Within DFT (r2SCAN), Mg4ZnSSe4 (P1) (-2% uniaxial strain along [001]) is found to have a hole effective mass mh* harmonically averaged over directions of 0.598 mₑ, a strain-induced change in total energy of 1.743 meV per atom and an applied uniaxial stress (σ > 0 for tension) of -1.086 GPa. Zn6SSeTe4 (Cm, #8) was studied in hybrid DFT (HSE06), where its mean bond length between the Zn site and its 6 nearest neighbours equals 2.962 Å. Within TASK, rhombohedral graphite (C) (R-3m) (+2% uniaxial strain along [0001]) is found to have an optical reflectivity at a wavelength of 589 nm of 25.68 %, a n at 589 nm of 2.414, an extinction coefficient k at 589 nm of 1.156, a n at 193 nm of 0.814 and an extinction coefficient k at 193 nm of 0.883. As measured, unstrained C (phase not stated) has a refractive index of 2.42 (at 589 nm, 4-coordinate polymorph). Within DFT (r2SCAN), Cs2CoF6 (cesium hexafluorocobaltate(IV)) (Fm-3m, #225) is found to have an E_f of -2.51 eV atom⁻¹. Mn6ZnSnN2 (P4/mmm, #123) (under uniaxial strain of +3% in the [100] direction) was studied in PBEsol+DMFT, where its max. long-lived d moment (PM state) equals 3.237 μ_B and its maximum instantaneous local moment of a d shell equals 3.463 μ_B. Mg2Zn2S3Se (R3m) was studied in PBEsol+D3, where its CBM effective mass equals 0.18 mₑ. PdPtFeTe6 (P312, #149) was studied in MS-B86bl, where its DOS near EF (about ±0.2 eV) equals 0.538 states/eV per atom and its max. atomic spin moment ms equals 0.017 μ_B. AlB3N3As (P-6m2, #187) was studied in rev-vdW-DF2, where its E_f equals 1.79 eV atom⁻¹.